According to DFT-r2SCAN, triclinic AgSnF$_6$ in #2 (+3% equibiaxial strain in (001)) has a DOS near E$_F$ (about ±0.2 eV) of 0.605 states/eV per atom, an E$_{strain}$ of 1.379 meV per atom and an average in-plane stress (tensile positive) of 0.456 GPa.
According to DFT-r2SCAN, rhombohedral SrMgS$_2$O$_8$ in #148 (+3% equibiaxial strain in (0001)) has an E$_{strain}$ of 8.299 meV per atom and an average in-plane stress (tensile positive) of 3.618 GPa.
At the B3LYP level, Mg3BeTe4 in P-43m shows a theoretical VBM–CBM gap of 3.69 eV.
At the DFT (LDA) level, trigonal Ge$_2$SnS$_2$Se in #156 (remark: without LO-TO splitting) shows a highest-frequency Γ mode without LO–TO splitting of 255 cm⁻¹.
According to DFT-PBEsol, orthorhombic InGa$_2$P$_2$Sb in #44 (uniaxial [010] strain of -0.75%) has an E$_{strain}$ of 0.425 meV per atom and a tension-positive uniaxial stress of -0.746 GPa.
At the DFT-HSE06 level, tetragonal NiAu$_4$Ag in #123 shows a volume of 16.3 Å³ per atom.
According to AM05, tetragonal Nb$_2$Zn in #140 (remark: doubtful: it includes the strain energy of another functional's geometry) has a formation energy per atom of 0.02 eV atom⁻¹.
At the MS-PBEl level, monoclinic TiRu$_2$RhAl$_2$ in #10 shows a volume of 13.7 Å³ per atom.